DFT results

Al5 As5 Ga2 Sb2 (space group R3m, No. 160) by PBEsol => G_VRH 36.79 GPa, Young's modulus E in the Hill approximation 92.95 GPa, C11 121.4 GPa, C12 41.13 GPa, C13 33.63 GPa
Al1 P1 (space group Cmc21, No. 36) by PBEsol => G_VRH 44.31 GPa, Young's modulus E in the Hill approximation 113.6 GPa, highest Gamma-point phonon wavenumber of the calculated cell 434.2 cm-1, Poisson's ratio (Hill) 0.282, isotropic aggregate V_P 7.872 km/s, polycrystalline shear wave velocity 4.338 km/s
SrHOBr (space group P63mc) by SevenNet-0 (machine-learned potential) => G_VRH 13.54 GPa, Young's modulus E in the Hill approximation 35.54 GPa, C11 59.74 GPa, C12 24.47 GPa, C13 17.73 GPa, C33 48.36 GPa
As3 Bi1 In4 (space group Amm2, No. 38) by PET-OMAD-S (machine-learned potential) => G_VRH 19.89 GPa, Young's modulus E in the Hill approximation 52.18 GPa, Poisson's ratio (Hill) 0.311, isotropic aggregate V_P 3.457 km/s, polycrystalline shear wave velocity 1.809 km/s, elastic Debye temperature θ_D 192.8 K